Compound  Space group  Case  Method  Substitution energy [eV]
monoclinic Pt₃Si (platinum silicide)  C2/m  bismuth at the silicon position, 1/8 substitution  r2SCAN  3.16
tetragonal CuGa₃As₂Te₂  P4̄m2  bismuth at the arsenic position, 1/8 substitution  PBEsol  0.87